Formula  Functional  Lattice constant a [Å]  Lattice constant c [Å]  Density [g/cm³]  Mean distance to the nearest neighbour [Å]  Mean distance from Ni to its 6 nearest neighbours [Å]  experiment
ilmenite-type NiTiO$_3$  PBEsol  5.006  13.56  5.234  1.904  2.035  a = 5.044, c = 13.819 Å (ilmenite), density 5 g/cm³ (hexagonal, 298 K)